First-principles data

At the RPBE-D3//r2SCAN+rVV10 level, BCl3 adsorbed on bare tetragonal SrTiO3(001), SrO-ended (coverage 0.83 per nm², intact) (remark: not checked against measurements; the real surface's reconstruction is left out) shows an electronic adsorption energy ΔE_ads, exothermic negative of -3.88 eV.
At the HSE06 level, Au on Ga's site in beta-Ga2O3 in C2/m (charge +1, spin 1/2, on the Ga site with 6 O at a mean 2.00 Å, about C1 symmetry, nucleus: O with 3 Ga at 1.92 to 2.15 Å and 1 Au at 2.03 Å, 2.03 Å from the atom with the most spin) shows a Np↑ − Np↓ in the atom's PAW sphere of 0.025 electrons.
According to ωB97M-V/SMD//B3LYP-D4, Ge-Si bond oxidation of the SiGe model cluster GeH(SiH3)(OH)-SiH3 by aqueous peroxyacetic acid/HF (multi-step oxidation pathway, 3 extra explicit waters, 1 mol L⁻¹ pre-associated etchant) (remark: this method missed its lab check; the change with temperature is unreliable; ωB97M-V's barriers for Ge and SiGe are far above those from measured etch rates) has a free energy of activation ΔG_act (80 °C, max. rise from reactants or any prior minimum) of 92.2 kJ/mol and a decadic logarithm of the Eyring–Polanyi rate per bond in s⁻¹ at 80 °C with the pre-formed etchant complex at 1 mol dm⁻³ of -0.8.
At the HSE06-D3(BJ)//r2SCAN+rVV10 level, the etch step (*Si)3Si(OCH3) + HCl(g) → (*Si)2SiCl(OCH3) + *SiH (HCl breaking the Si-Si back bond) on Si(111), with one H on each top Si atom (1.15 nm² cell) (remark: its k-points omit Γ, so the gap may be too wide) shows a theoretical Eg of the thin slab before reaction, surface states included of 1.84 eV, a highest occupied orbital energy of the initial slab on the absolute vacuum scale of -5.12 eV, a position of the slab's lowest empty level prior to reaction, with the vacuum level set to zero of -3.28 eV, a theoretical thin-slab energy gap at the reaction saddle point, taking surface states into account of 1.88 eV and a theoretical HOMO–LUMO gap of the thin slab with the reaction products adsorbed, including surface states of 1.91 eV.
At the r2SCAN on r2SCAN+rVV10 geometries level, an N atom (bonded to 2 C and Zr, and to Al of the surface) of intact adsorbed Zr(NEtMe)4 on amorphous Al2O3 with 7.2 OH per nm² (coverage 0.45 per nm²) (remark: one small patch, and a learned potential made the glass; the surface is metastable, as it has a lower form; at best metastable, as a reacted form is lower; a bond of the surface opens) shows a Bader effective charge of nitrogen in the ground state of -1.41 e, a QTAIM charge of N in the presence of the core hole, including the hole's charge of -1.27 e and an adsorbate Bader electron gain in the core-hole state (overstates charge transfer) of 0.13.
According to HSE06, a Sb atom occupying a Cd lattice site in CdTe (cadmium(II) telluride) (spin-polarized, total moment 1 μB at charge state +2 and 0 μB at charge state +1) (remark: from an extrapolated curve; such barriers missed their lab check, and real ones can be far lower) has a ΔEb for electron capture, q = +2 (classical, from potential energy curves along the configuration coordinate) of 1.20 eV.
According to harmonic transition-state theory on rev-vdW-DF2, the reaction Rh(C2H4)2(Cp)* → Rh(C2H4)2* + (Cp)* on Rh(211) precovered with 7.9 NH per nm² (1.78 nm² surface supercell) (remark: this method missed its lab check on clean surfaces' barriers; may be too fast, as any rise to the separated fragments isn't counted) has a log₁₀ of the forward rate constant kf (s⁻¹) at 200 °C of 1.5, a log₁₀ of the forward rate constant kf (s⁻¹) at 300 °C of 3.1 and a log₁₀ of the forward rate constant kf (s⁻¹) at 400 °C of 4.2.
At the r2SCAN+rVV10 level, Ca/Zr co-substituted GaN in the layered hexagonal phase, kept flat, with cation-site fractions of 8.33% and 8.33%, respectively (on a wurtzite-phase (0001) template at +2% epitaxial strain, single quasirandom Ga40Ca4Zr4N48 supercell) (remark: not checked against measurements) shows an energy above the wurtzite film of 343.2 meV per formula unit.
According to r2SCAN+rVV10, SF6 on a GaN(0001) slab with OH on three out of four top Ga atoms and H2O on the others (molecular adsorption, coverage 0.95 nm⁻²) (remark: the slab has an unscreened polarization field; the surface is metastable, as it has a lower form) has a q_ads (Bader, net) of -0.02 e and a vacuum energy level shift on adsorption of -0.04 eV.
At the r2SCAN ΔSCF on r2SCAN+rVV10 geometries level, a surface O atom (bonded to Ti, and to Al of the adsorbate; 0.2 Å below the adsorbate-free surface's top heavy atom) beside the adsorbed product of the step O-H* + AlCl3 → O-AlCl2* + HCl on hydroxylated anatase TiO2(001) at a terminal OH coverage of 4.7 nm⁻² (adsorbate coverage of 0.78 per nm²) (remark: its lab check passed, but had no case like this; the real surface's full reconstruction is left out; the product may have lower forms) shows an EB(O 1s) (adsorbate-free surface E_vac = 0, calibrated to one experimental line) of 535.66 eV, a ΔBE(O 1s) vs. the substrate peak of 0.01 eV, an initial-state part of BE(O 1s) − BE(substrate O 1s) of -0.68 eV and a final-state contribution to the O 1s core-level shift relative to the substrate peak of 0.69 eV.
At the DD-r2SCAN level, an Y atom occupying a Ca lattice site neighboring an O atom occupying a F lattice site in cubic CaF2 (calcium difluoride) in Fm-3m, #225 (most stable geometry for each charge state) (remark: the supercell may bias an open shell's anisotropy; not checked against measurements) shows a (dE_f/dε_∥)_min over orientations, (001) biaxial strain, tension positive, q = +1, EF = E_VBM of -55 meV/%, an upper bound over defect orientations of the formation energy change per unit tensile biaxial strain in the (001) plane, charge +1, Fermi level at VBM of -4 meV/%, a strain derivative of the defect formation energy for uniaxial stress along [110] (tensile strain positive), charge state +1, EF at the VBM, minimum over defect orientations of -20 meV/% and a strain coefficient of the formation energy (tension positive) for uniaxial loading along [110] with free lateral relaxation, most positive over orientations, charge +1, Fermi level at EV of -1 meV/%.
According to B3LYP-D4/C-PCM, the H3PO4/H3O⁺ pathway for Si–N cleavage of the SiO_xN_y model cluster Si(OSiH3)(NH2)2-NHSiH3 in water (3 additional explicit water molecules, 1 M preassociated etchant, associative pathway) (remark: this method missed its lab check; probably overstates the barrier, as another protonated group would leave first; ωB97M-V's Si-N barriers are far below those from measured etch rates) has a Gibbs free energy rise ΔG (25 °C, between the two barrier-defining points of ωB97M-V) of 48.4 kJ/mol.
At the r2SCAN ΔSCF on r2SCAN+rVV10 geometries level, a C atom (in C5H4F3O2, which has no bond to the surface; bonded to O and 2 C; one of 2 alike) of reacted trifluoroacetylacetone (enol) (split into C5H4F3O2 (with no bond to the surface) and H (on N)) on NH2/NH-terminated β-Si3N4(0001) with 6.0 NH2 nm⁻² and 6.0 NH nm⁻² (adsorbate coverage of 0.67 per nm²) (remark: its lab check passed, but had no case like this; other products may be lower) shows an EB(C 1s) (adsorbate-free surface E_vac = 0, calibrated to one experimental line) of 290.82 eV.
According to r2SCAN+rVV10, Re_3 cluster on 1L-MoTe2 (lowest-lying isomer found, unreacted with the support) (remark: this method missed its lab check; rests on an intact structure that is metastable against reacting with the surface) has a formation energy per atom relative to the bulk metal of 4.44 eV and an energy released per atom on forming the adsorbed cluster from free gas-phase atoms (positive if exothermic) of 3.52 eV.
At the DD-RSH-CAM level, a vanadium atom occupying a Ba lattice site in rhombohedral barium titanium oxide in R3m, #160 (remark: this charge state isn't settled) shows a distance between V and its nearest neighbor O in the +3 charge state of 1.76 Å, a V displacement from the ideal lattice site, charge state +3 of 1.19 Å, a distance between V and its nearest neighbor O in the +2 charge state of 1.82 Å, a V displacement from the ideal lattice site, charge state +2 of 1.25 Å, a distance between V and its nearest neighbor O in the +1 charge state of 1.94 Å and a V displacement from the ideal lattice site, charge state +1 of 1.14 Å.
According to r²SCAN, a Pd atom occupying a Si lattice site in cubic CoSi2 (cobalt disilicide) in Fm-3m, #225 (rich limits from the elemental reference phases or the onset of spontaneous vacancy formation, neglecting secondary compound phases) (remark: not checked against measurements) has a heat of solution of bulk palladium at the Co-rich limit of 0.74 eV and a heat of solution of bulk palladium at the Si-rich limit of 1.35 eV.
According to r²SCAN, F on O's site next to a vacancy of O in alpha-quartz GeO2 in P3121 (charge +1) has a net atomic charge from Bader analysis for one Ge atom 1.2 Å from the center of the defect of 1.76 e, a net atomic charge from Bader analysis for one O atom 1.8 Å from the center of the defect of -1.23 e, a net atomic charge from Bader analysis for one O atom 2.1 Å from the center of the defect of -1.25 e, a net atomic charge from Bader analysis for one Ge atom 2.7 Å from the center of the defect of 2.01 e, a net atomic charge from Bader analysis for one O atom 3.1 Å from the center of the defect of -1.25 e and a net atomic charge from Bader analysis for one O atom 3.2 Å from the center of the defect of -1.28 e.
According to HSE06 on r2SCAN geometries, an In atom (bonded to 5 O; 3.29 Å from the defect) at an O vacancy holding two H (charge +2; as one H on metal and a hydroxyl; the missing O was bonded to 1 In and 3 Zn; nearest metals In at 1.9 Å, Zn at 2.2 Å, Zn at 2.2 Å, Zn at 2.3 Å and In at 3.3 Å) in amorphous InZnO_x (In/Zn = 1/3) (remark: such values missed their lab check, which had only other elements; a learned potential made the glass) has a ¹¹⁵In C_Q of 306 MHz.
According to r²SCAN, a N atom occupying a S lattice site neighboring a Cl atom occupying a S lattice site in 2H-molybdenum(IV) sulfide in P6_3/mmc, #194 (2H polytype, at the measured lattice, charge -1, Cs symmetry, local vibrational mode: the 2nd highest of 4) has a change in harmonic vibrational frequency on ¹⁵N labelling of the ¹⁴N atom of the defect of -18.0 1/cm.
At the PBEsol on HSE06 geometries level, an Y atom occupying an Al lattice site neighboring a Be atom occupying an Al lattice site in AlN (aluminium nitride) (charge 0, spin 1/2, about C1 symmetry, nucleus: Al with 4 N at 1.85 to 1.92 Å, 1.92 Å from the atom with the most spin) shows an aluminum-27 nuclear quadrupole coupling eQV_zz/h of -5.22 MHz and a spin density integrated over the atom's Voronoi cell of -0.001 electrons.
At the PBE0-D3(BJ)/SMD//B3LYP-D4 level, Ge-Si bond breaking by HF(aq) plus H3O⁺(aq) in SiGe modeled as a GeH(SiH3)(OH)-SiH3 cluster (microsolvated by 3 additional H2O, c(preassociated etchant) = 1 mol/L, direct path without an adduct) (remark: this method missed its lab check) shows a relative Gibbs energy of the pre-reactive complex (25 °C, separated reactants as zero) of 7.0 kJ/mol, a free energy of activation for Ge–F bond formation with Ge–Si bond cleavage and 3 hydrogen transfers at 25 °C, measured from the isolated reactants of 153.8 kJ/mol and a ΔG(separated reactants → product complex) at 25 °C of 4.5 kJ/mol.
At the PBEsol on r2SCAN geometries level, vacancy-mediated migration of Rh in trigonal intermetallic Ni2Al3 in P-3m1, #164 (substitutional on the Al site, paired with V_Al) (remark: not checked against measurements; activation energies built on it missed their lab check) shows a barrier to migration parallel to the (001) plane of 1.47 eV, an upper bound on the 3D migration barrier of 1.75 eV and a highest saddle-point energy for solute jumps, relative to the most stable solute–vacancy pair of 1.52 eV.
According to CCSD(T)//ωB97X-D3(BJ), the gas-phase ion-pair formation e⁻ + GaF3(NHMe2) → GaF2(NHMe2)⁺ + F⁻ + e⁻ (remark: not checked against measurements) has a 0 K thermochemical limit for the reaction of 9.23 eV.
At the rev-vdW-DF2 level, an ordered monolayer of the sulfonic acid C4H10O3S (R-SO3H → RSO3* + H*, R = butyl, H* on a surface anion) on bare wurtzite ZnO(10-10) (3.98 molecules per nm², 2 per cell) (remark: this kind of calculation missed its lab check) shows a SAM thickness (uncoated surface's top atom to molecules' top atom, H atoms excluded) of 6.4 Å.